Computed values

gas-phase reaction HfCp2Cl2 + Si(NH2)4 → Hf(NHSi(NH2)3)CpCl2 + CpH, second reactant: a molecular model of an amino group; surface modeled: silicon nitride by ωB97X-D3(BJ) (remark: another of the model's groups binds in the highest saddle, which may lie too low) → activation entropy at 298 K and 1 bar (from separated reactants, singlet path) -198.0 J/(mol K), zero-point contribution to the activation enthalpy (from separated reactants, singlet path) -6.4 kJ/mol
gas-phase reaction Ru(chd)(CO)2 + Si(OOH)(OSiH3)3 → RuH(OOSi(OSiH3)3)(chd)(CO)2, second reactant: a molecular model of a hydroperoxide; surface modeled: silica; chd: 1,3-cyclohexadiene by ωB97X-D3(BJ) → activation entropy at 298 K and 1 bar (from separated reactants, singlet path) -220.2 J/(mol K), zero-point contribution to the activation enthalpy (from separated reactants, singlet path) -8.5 kJ/mol
the gas-phase protolysis Si(CH3)4 + HCOOH → Si(CH3)3(OCHO) + CH4 by ωB97X-D3(BJ) → activation entropy at 298 K and 1 bar (from separated reactants, singlet path) -163.2 J/(mol K), zero-point contribution to the activation enthalpy (from separated reactants, singlet path) -2.9 kJ/mol
WCl6 + AlH(CH3)2 → WHCl5 + Al(CH3)2Cl (gas-phase ligand exchange) by ωB97X-D3(BJ) → activation entropy at 298 K and 1 bar (from separated reactants, singlet path) -152.8 J/(mol K), zero-point contribution to the activation enthalpy (from separated reactants, singlet path) 5.4 kJ/mol
gas-phase protolysis Rh(acac)(cod) + N2H4 → Rh(NH2NH)(cod) + Hacac, Hacac: acetylacetone (enol), acac: acetylacetonate, cod: 1,5-cyclooctadiene by ωB97X-D3(BJ) → activation entropy at 298 K and 1 bar (from separated reactants, singlet path) -170.7 J/(mol K), zero-point contribution to the activation enthalpy (from separated reactants, singlet path) -6.4 kJ/mol